Calculated properties

With PBE+U, we obtain for FeTiSbO6 [P42nm] a largest spin moment on one atom of 4.330 μB. With LDA, we obtain for Sc3V3N8 [P-6] (remark: doubtful: it includes the strain energy of another functional's geometry) a formation energy of -1.5 eV/atom.